Bi₂In₂Se₅ (P3̄m1), -4.5% biaxial strain in the (0001) plane, other dimensions held / LDA (VWN) / computed band gap: 0.00 eV
CdMgSeS (P1) / DD-r²SCANH / computed band gap: 3.09 eV
NbZr₂N (P6₃/mmc) / MS-PBEl / computed band gap: 0.00 eV
Ag₂CuC₃N₃Se₃ (Cm) / CAM-B3LYP / computed band gap: 5.51 eV
SrSi₄O₉ (P6̄c2) / HSE06 / computed band gap: 6.30 eV
InZnTi₄O₂ (P6̄m2), +1.2% biaxial strain in the (10-10) plane / r²SCAN+D3(BJ)-ATM+SOC / computed band gap: 0.00 eV
AlBiTe₃ (P2₁/m), on the lattice of BiSbTe3 / HSE06 / computed band gap: 0.89 eV
TiZr₂MoN₄ (Cmmm) / HISS / computed band gap: 0.00 eV
BiSnInAu₃ (R3), +3.6% shear strain between [11-20] and [1-100] / HISS+SOC / computed band gap: 0.00 eV
IrNaK₂H₆ (Fm3̄m), -1.6% biaxial strain in the (110) plane / DSH / computed band gap: 5.95 eV
lanthanum(III) oxide (R3̄c) / DSH / computed band gap: 6.20 eV [observed: La2O3 (P-3m1): band gap 6.0 eV]
OsAgCsO₄ (I4̄), on the lattice of CsNaOsO4 / SCAN+rVV10 / computed band gap: 0.93 eV
SiH3Br (Cmc21), at 1 GPa / PBE0 / computed band gap: 6.67 eV
AlPd₂Y (P6₃/mmc) / vdW-DF / computed band gap: 0.00 eV
Ba₃P₂O₂Se₆ (P3̄m1) / PBEsol / computed band gap: 0.80 eV
Zn₄MgTe₅ (R3̄m) / optB86b-vdW+U / computed band gap: 0.00 eV